Calculated properties

| Compound | Symmetry | Theory | Remark | Result |
|---|---|---|---|---|
| Zn$_{3}$SnS$_{2}$Se$_{2}$ | Cmmm | vdW-DF-cx | - | DOS near E$_{F}$ (about ±0.2 eV) 0.167 states/eV per atom |
| BClBrI | P2$_{1}$/m | rVV10 | without LO-TO splitting | top zone-centre optical mode 836 1/cm |